Computed values

Q: What does r²SCAN give for a Zn atom (bonded to 4 O; 2.12 Å from the defect) at an O vacancy (charge +2; the missing O was bonded to 4 Zn; nearest metals Zn at 1.9 Å, Zn at 2.0 Å, Zn at 2.1 Å, Zn at 2.9 Å and Zn at 3.3 Å) in amorphous In-Zn oxide (In:Zn = 1:5) (remark: such values missed their lab check; a learned potential made the glass)?
A: The quadrupole coupling C_Q of ⁶⁷Zn is -9.7 MHz and the field-gradient asymmetry η is 0.72.

Q: What does LAK on r2SCAN geometries give for a Zn atom (bonded to 5 O; to 4 O without the defect; 2.67 Å from the defect) at interstitial H (charge -1; as a hydroxyl; nearest metals Zn at 2.5 Å, Zn at 2.6 Å, Zn at 2.7 Å, Zn at 2.7 Å and Zn at 2.8 Å) in amorphous indium-zinc oxide (1:3 In:Zn) (remark: such values missed their lab check; a learned potential made the glass; it may ionize in a larger cell; metals trap two of the electrons, and in HSE06 such forms are almost never as stable as charge +1; includes a lasting rearrangement of the glass)?
A: The quadrupole coupling C_Q of ⁶⁷Zn is -32.8 MHz.

Task: estimate the r²SCAN result for a Zn atom (bonded to 4 O; 3.38 Å from the defect) (the higher in coupling of 2 such) at an O vacancy holding one H (charge +1; as H on metal; the missing O was bonded to 1 Ga and 2 Zn; nearest metals Ga at 1.8 Å, Zn at 1.9 Å, Zn at 2.4 Å, Zn at 3.3 Å and Zn at 3.4 Å) in amorphous Ga-Zn oxide (Ga:Zn = 1:2) (remark: such values missed their lab check; a learned potential made the glass).
Answer: quadrupole coupling C_Q of ⁶⁷Zn 32.5 MHz and field-gradient asymmetry η 0.74

Q: What does LAK on r2SCAN geometries give for a Zn atom (bonded to 4 O; 3.07 Å from the defect) at interstitial H (charge -1; as H on metal; nearest metals Zn at 1.6 Å, Zn at 1.7 Å, Zn at 2.4 Å, Zn at 2.4 Å and Zn at 3.0 Å) in amorphous gallium-zinc oxide (1:5 Ga:Zn) (remark: such values missed their lab check; a learned potential made the glass; usually not the lowest form at this charge)?
A: The quadrupole coupling C_Q of ⁶⁷Zn is -19.7 MHz.